Calculated properties

Ta2WRu2 (space group I4mm, no. 107)
functional: WC
density of states within about 0.2 eV of the Fermi level: 1.390 states/eV per atom

MgYCu2 (space group P4/mmm, no. 123)
functional: WC
density of states within about 0.2 eV of the Fermi level: 0.558 states/eV per atom
mean Fermi velocity: 5.540 10⁵ m/s

InAgSn8 (space group C222, no. 21)
functional: vdW-DF-cx
density of states within about 0.2 eV of the Fermi level: 0.490 states/eV per atom

Y2CuZnAs2O2 (space group P-4m2, no. 115), +1.6% (110) biaxial strain
functional: r2SCAN
density of states within about 0.2 eV of the Fermi level: 0.174 states/eV per atom
energy relative to the unstrained cell: 4.092 meV/atom
mean in-plane stress, positive in tension: 2.355 GPa

HfV2 (space group I4/mmm, no. 139)
functional: r2SCAN
density of states within about 0.2 eV of the Fermi level: 1.096 states/eV per atom
mean Fermi velocity: 2.889 10⁵ m/s
Drude plasma energy (mean over directions): 4.308 eV
Drude plasma energy (in the basal plane): 4.583 eV
Drude plasma energy (along c): 3.695 eV
resistivity times mean free path, ρλ (mean over directions): 9.079 10⁻¹⁶ Ω m²

YAu2Al (space group Fm-3m, no. 225)
functional: MS-PBEl
density of states within about 0.2 eV of the Fermi level: 0.412 states/eV per atom

Zr2Sn (space group I4/mcm)
functional: AM05
density of states within about 0.2 eV of the Fermi level: 0.505 states/eV per atom

Ti3In3Al2 (space group P-62m)
functional: vdW-DF3-opt2
density of states within about 0.2 eV of the Fermi level: 0.883 states/eV per atom